DFT results

With r2SCAN+SOC, we obtain for Cl substituting for Te (site 2 of 3) in a sheet of Ta2Te3 (1 in 18) an average DOS within approximately ±0.4 eV of the Fermi level of 0.380 states/eV per atom. With optB88-vdW, we obtain for TiNb4TaC6 (P1, triclinic) an average DOS within approximately ±0.4 eV of the Fermi level of 0.343 states/eV per atom. Calculations on Ga8Al3 (C2/m, monoclinic) with r2SCAN yield an average DOS within approximately ±0.4 eV of the Fermi level of 0.349 states/eV per atom. Calculations on an In dopant on an Al site (site 1 of 3) in Ni4AuAl3 (P4/mmm, tetragonal) (1 in 12) with LDA yield an average DOS within approximately ±0.4 eV of the Fermi level of 0.487 states/eV per atom. Calculations on a Zn dopant on an In site in TiAuIn2 (P4/mmm, tetragonal) (1 in 16) with HSE06 yield an average DOS within approximately ±0.4 eV of the Fermi level of 0.461 states/eV per atom. With PBEsol, we obtain for Ba4CaInAl5 (P-6m2, hexagonal) an average DOS within approximately ±0.4 eV of the Fermi level of 0.627 states/eV per atom. With r2SCAN+SOC, we obtain for a neutral missing vanadium atom (site 3 of 3) in HfV3Al2C2 (P3m1, trigonal) (32-atom cell) an average DOS within approximately ±0.4 eV of the Fermi level of 0.492 states/eV per atom. With r2SCAN+rVV10, we obtain for Li substituting for Ni in CuAl2-type Ta2Ni (I4/mcm) (25% Li) an average DOS within approximately ±0.4 eV of the Fermi level of 0.908 states/eV per atom. Calculations on a neutral missing Co atom in Co2PtNi2Al3 (Cmmm, orthorhombic) (32-atom cell) with r2SCAN yield an average DOS within approximately ±0.4 eV of the Fermi level of 0.541 states/eV per atom, a spin polarization ratio near the Fermi energy of -28.06 %, a net magnetic moment of the simulation cell (spin only) of 9.28 μ_B and a highest spin moment of any atom of 1.358 μ_B. With rVV10, we obtain for an As dopant on a Se site (site 3 of 5) in Hf2Pt2Se5Te3 (Pm, monoclinic) (1 in 10) an average DOS within approximately ±0.4 eV of the Fermi level of 0.278 states/eV per atom. With PBEsol, we obtain for a neutral missing Mg atom in MgHf3N4 (Pm-3m, cubic) (32-atom cell) (remark: doubtful) an average DOS within approximately ±0.4 eV of the Fermi level of 0.125 states/eV per atom. Calculations on neutral antisite Au on the La sublattice (site 1 of 3) in La5Rh2Au (Fmmm, orthorhombic) (32-atom cell) with PBEsol yield an average DOS within approximately ±0.4 eV of the Fermi level of 0.971 states/eV per atom. Calculations on a neutral Rh-on-In antisite in Sc3RhIn3Sn2 (P31m) (27-atom cell) with MS0 yield an average DOS within approximately ±0.4 eV of the Fermi level of 0.389 states/eV per atom. With PBEsol, we obtain for Ca2Pd3AuSi4 (P-4m2) an average DOS within approximately ±0.4 eV of the Fermi level of 0.470 states/eV per atom. Calculations on Au4In3Sb (I4/mmm, tetragonal) with HSE06 (remark: doubtful) yield an average DOS within approximately ±0.4 eV of the Fermi level of 0.298 states/eV per atom. With MS1, we obtain for a Pb dopant on an In site (site 1 of 2) in Y9In3O2 (P-3m1, trigonal) (1 in 6) an average DOS within approximately ±0.4 eV of the Fermi level of 0.809 states/eV per atom. With LAK, we obtain for a Nb dopant on a Ta site in AlB2-type tantalum diboride (P6/mmm, hexagonal) (1 in 8) an average DOS within approximately ±0.4 eV of the Fermi level of 0.308 states/eV per atom. Calculations on TaWMo2S8 (Pm, monoclinic) with GFN1-xTB (tight binding) (remark: doubtful: it relaxed to a cell whose proportions differ from the given one's by over 8%) yield an average DOS within approximately ±0.4 eV of the Fermi level of 0.366 states/eV per atom. Calculations on a Hf dopant on a La site (next to 4 Ag, 6 La and 4 Mg) in Mg2La3Ag (C2/m, monoclinic) (1 in 12) with rev-vdW-DF2 yield an average DOS within approximately ±0.4 eV of the Fermi level of 1.047 states/eV per atom. Calculations on a W dopant on a Nb site in L10 NbIr (6.25% W) with HSE06 yield an average DOS within approximately ±0.4 eV of the Fermi level of 0.602 states/eV per atom. With r2SCAN+D3(BJ)-ATM+SOC, we obtain for InB3P2As2 (Amm2) an average DOS within approximately ±0.4 eV of the Fermi level of 0.037 states/eV per atom. Calculations on HfTaAl4 (F-43m, cubic) with HSEsol yield an average DOS within approximately ±0.4 eV of the Fermi level of 0.363 states/eV per atom. Calculations on Au substituting for Pt in Sr3Pt (P312) (1 in 6) with AM05 yield an average DOS within approximately ±0.4 eV of the Fermi level of 0.665 states/eV per atom. Calculations on a neutral missing Pt atom (site 2 of 7) in Co3Pt13 (Amm2, orthorhombic) (32-atom cell) with PBEsol yield an average DOS within approximately ±0.4 eV of the Fermi level of 1.318 states/eV per atom, a spin polarization ratio near the Fermi energy of -31.29 %, a net magnetic moment of the simulation cell (spin only) of 19.44 μ_B and a highest spin moment of any atom of 2.138 μ_B.